DFT results

orthorhombic BaCaInN [Cmcm] by r2SCAN+rVV10 => main component V$_{zz}$ of the EFG tensor at Ba 11.2 ×10²¹ V/m², asymmetry parameter of the electric field gradient at Ba 1, Ba NQCC (absolute value) 63.9 MHz, highest NQR transition frequency for Ba 36.8 MHz, main component V$_{zz}$ of the EFG tensor at Ca -3.84 ×10²¹ V/m², asymmetry parameter of the electric field gradient at Ca 0.83
RbSeO3F [Pnma] by r²SCAN => main component V$_{zz}$ of the EFG tensor at Rb -1.42 ×10²¹ V/m², asymmetry parameter of the electric field gradient at Rb 0.43, Rb NQCC (absolute value) 4.59 MHz, highest NQR transition frequency for Rb 2.37 MHz, main component V$_{zz}$ of the EFG tensor at Se 20.6 ×10²¹ V/m², asymmetry parameter of the electric field gradient at Se 0.03
Cs2NiBr5 [I4mm] by r2SCAN+U+rVV10 => main component V$_{zz}$ of the EFG tensor at Cs 5.15 ×10²¹ V/m², asymmetry parameter of the electric field gradient at Cs 0.05, Cs NQCC (absolute value) 0.427 MHz, highest NQR transition frequency for Cs 0.092 MHz, main component V$_{zz}$ of the EFG tensor at Ni 3.15 ×10²¹ V/m², asymmetry parameter of the electric field gradient at Ni 0.00
tetragonal Ca$_{4}$SiP [I4$_{1}$/amd] by r²SCAN => main component V$_{zz}$ of the EFG tensor at Ca -1.00 ×10²¹ V/m², asymmetry parameter of the electric field gradient at Ca 0.66, Ca NQCC (absolute value) 0.985 MHz, highest NQR transition frequency for Ca 0.201 MHz, main component V$_{zz}$ of the EFG tensor at Si -0.23 ×10²¹ V/m², asymmetry parameter of the electric field gradient at Si 0.00
monoclinic Ca$_{2}$In$_{2}$Ga [C2/m] by r²SCAN => main component V$_{zz}$ of the EFG tensor at Ga 2.05 ×10²¹ V/m², asymmetry parameter of the electric field gradient at Ga 0.72, Ga NQCC (absolute value) 8.47 MHz, highest NQR transition frequency for Ga 4.59 MHz
orthorhombic Hf$_{2}$Co$_{7}$ [Fmmm] by r²SCAN => main component V$_{zz}$ of the EFG tensor at Hf 9.60 ×10²¹ V/m², asymmetry parameter of the electric field gradient at Hf 0.49, Hf NQCC (absolute value) 782 MHz, highest NQR transition frequency for Hf 163 MHz
double perovskite Ca$_{2}$FeWO$_{6}$ by r2SCAN+U => main component V$_{zz}$ of the EFG tensor at Ca -2.12 ×10²¹ V/m², asymmetry parameter of the electric field gradient at Ca 0.33, Ca NQCC (absolute value) 2.09 MHz, highest NQR transition frequency for Ca 0.443 MHz, main component V$_{zz}$ of the EFG tensor at Fe 16.9 ×10²¹ V/m², asymmetry parameter of the electric field gradient at Fe 0.06
monoclinic RbTlHgBr$_{4}$ [P2$_{1}$/m] by r2SCAN+rVV10 => main component V$_{zz}$ of the EFG tensor at Rb -2.43 ×10²¹ V/m², asymmetry parameter of the electric field gradient at Rb 0.32, Rb NQCC (absolute value) 7.85 MHz, highest NQR transition frequency for Rb 3.99 MHz, main component V$_{zz}$ of the EFG tensor at Tl -3.92 ×10²¹ V/m², asymmetry parameter of the electric field gradient at Tl 0.93
monoclinic BaTb$_{2}$Mn$_{2}$O$_{7}$ [C2/m] by r2SCAN+U => main component V$_{zz}$ of the EFG tensor at Ba 10.9 ×10²¹ V/m², asymmetry parameter of the electric field gradient at Ba 0.40, Ba NQCC (absolute value) 61.9 MHz, highest NQR transition frequency for Ba 31.8 MHz, main component V$_{zz}$ of the EFG tensor at Mn 0.73 ×10²¹ V/m², asymmetry parameter of the electric field gradient at Mn 0.82
orthorhombic SrCd$_{2}$Br$_{6}$·8H$_{2}$O [P2$_{1}$2$_{1}$2] by r2SCAN+rVV10 => main component V$_{zz}$ of the EFG tensor at Sr 3.23 ×10²¹ V/m², asymmetry parameter of the electric field gradient at Sr 0.43, Sr NQCC (absolute value) 23.8 MHz, highest NQR transition frequency for Sr 3.91 MHz, main component V$_{zz}$ of the EFG tensor at Cd -2.09 ×10²¹ V/m², asymmetry parameter of the electric field gradient at Cd 0.41
monoclinic Sr$_{3}$Pd$_{2}$Al [P2$_{1}$/c] by r²SCAN => main component V$_{zz}$ of the EFG tensor at Al 2.17 ×10²¹ V/m², asymmetry parameter of the electric field gradient at Al 0.15, Al NQCC (absolute value) 7.70 MHz, highest NQR transition frequency for Al 2.30 MHz
trigonal AgMoAsO$_{6}$ [P$\bar{3}$1c] by r²SCAN => main component V$_{zz}$ of the EFG tensor at Ag 0.46 ×10²¹ V/m², asymmetry parameter of the electric field gradient at Ag 0.00, main component V$_{zz}$ of the EFG tensor at Mo 6.03 ×10²¹ V/m², asymmetry parameter of the electric field gradient at Mo 0.00, Mo NQCC (absolute value) 3.21 MHz, highest NQR transition frequency for Mo 0.962 MHz
monoclinic Sr$_{8}$PdGa$_{2}$ [C2/m] by r2SCAN+rVV10 => main component V$_{zz}$ of the EFG tensor at Pd -3.99 ×10²¹ V/m², asymmetry parameter of the electric field gradient at Pd 0.49, Pd NQCC (absolute value) 63.7 MHz, highest NQR transition frequency for Pd 18.3 MHz, main component V$_{zz}$ of the EFG tensor at Ga 3.01 ×10²¹ V/m², asymmetry parameter of the electric field gradient at Ga 0.49
UTeBr3 [P2/c] by r2SCAN+rVV10 => main component V$_{zz}$ of the EFG tensor at Te 60.6 ×10²¹ V/m², asymmetry parameter of the electric field gradient at Te 0.19
orthorhombic LiCeYS$_{4}$ [Imma] by r2SCAN+rVV10 => main component V$_{zz}$ of the EFG tensor at Li -0.029 ×10²¹ V/m², asymmetry parameter of the electric field gradient at Li 0.50, Li NQCC (absolute value) 0.029 MHz, highest NQR transition frequency for Li 0.015 MHz, main component V$_{zz}$ of the EFG tensor at Ce -5.80 ×10²¹ V/m², asymmetry parameter of the electric field gradient at Ce 0.95
orthorhombic Rb$_{3}$TaS$_{4}$ [Pnma] by r2SCAN+rVV10 => main component V$_{zz}$ of the EFG tensor at Ta -3.60 ×10²¹ V/m², asymmetry parameter of the electric field gradient at Ta 0.59, Ta NQCC (absolute value) 276 MHz, highest NQR transition frequency for Ta 57.0 MHz